Simulation summary

Within PBEsol on r²SCAN geometries, Be on Ni's site in amorphous Ni60Nb40 (mean over sites) (remark: the same calculation in r2SCAN missed its lab check; a learned potential made the glass; some hops differ from the host atom's; only 2 sites gave a value; sites were chosen for an easy hop of the host's atom) is found to have an activation energy of the vacancy hop relative to Ni's own (barrier difference less binding) of 0.01 eV. Within RPBE on r²SCAN geometries, an B atom occupying an Ni site in amorphous Ni50Zr50 (averaged over sites) (remark: the same calculation in r2SCAN missed its lab check; a learned potential made the glass; only 2 sites gave a value; sites were chosen for an easy hop of the host's atom) is found to have an activation energy of the vacancy hop relative to Ni's own (barrier difference less binding) of 0.53 eV. Within PBEsol on r²SCAN geometries, an Ge atom occupying an Ni site in amorphous Ni50Ta50 (averaged over sites) (remark: the same calculation in r2SCAN missed its lab check; a learned potential made the glass; only 2 sites gave a value; sites were chosen for an easy hop of the host's atom) is found to have an activation energy of the vacancy hop relative to Ni's own (barrier difference less binding) of -0.32 eV. Au on Ni's site in amorphous Ni55W45 (mean over sites) was studied in RPBE on r²SCAN geometries (remark: the same calculation in r2SCAN missed its lab check; a learned potential made the glass; some hops end in hardly any well; only 1 site gave a value; sites were chosen for an easy hop of the host's atom), where its activation energy of the vacancy hop relative to Ni's own (barrier difference less binding) equals 0.03 eV. V on Ni's site in amorphous Ni50Ta50 (mean over sites) was studied in r2SCAN meta-GGA (remark: this method missed its lab check; a learned potential made the glass; only 1 site gave a value; sites were chosen for an easy hop of the host's atom), where its activation energy of the vacancy hop relative to Ni's own (barrier difference less binding) equals 0.12 eV.